Simulation summary

crystal	symmetry	system	functional	work function [eV]
Cu2Pt3(10-10) surface	P-3m1, No. 164	7.0-Å-thick slab	HISS	5.01